Compound	Case	Method	Remark	C_Q(¹⁷O) [MHz]
a-InGaZnO4	O atom (bonded to 2 Ga and 1 Zn; 2.89 Å from the defect) at an O vacancy holding two H (charge 0; as two H on metals; the missing O was bonded to 1 Ga and 2 Zn; nearest metals Zn at 1.5 Å, Zn at 2.7 Å, Zn at 2.8 Å, Zn at 3.5 Å and Ga at 3.5 Å)	HSE06 on r2SCAN geometries	such values missed their lab check; a learned potential made the glass; the structure isn't a minimum in HSE06; includes a lasting rearrangement of the glass	5.11